Computed values

Formula & Space group & Case & Functional & Result \\
\hline
HfTi5C4 & P3m1 & - & HSE06 & ΔE$_{f}$ -0.83 eV/atom \\
CaGaNO & Pca2$_{1}$ & - & PBEsol & cell volume per atom 13.9 Å³/atom \\
trigonal ReMo$_2$S$_4$Se$_2$ & No. 156 & - & rVV10 & ΔE$_{f}$ -0.64 eV/atom \\
Al2Se3S2 & Cm & +2% uniaxial strain along [010], other dimensions held & optB88-vdW & hole effective mass (harmonic mean over directions) 2.802 m_e \\
Cl$_{6}$CsInPb & P312 & biaxially strained by -0.75% in the (0001) plane & MACE-MPA-0 (machine-learned potential) & cell volume per atom 39.5 Å³/atom \\
LuOPV & Pmma & - & BEEF-vdW & largest atomic spin magnetic moment 2.205 μB \\
Hf4N & Cmce & - & r2SCAN & density of states within about 0.2 eV of the Fermi energy 0.464 states/eV per atom \\
Cu3AgCd2Si2Te8 & C2 & - & r2SCANh & calculated E$_{g}$ (direct) 1.246 eV \\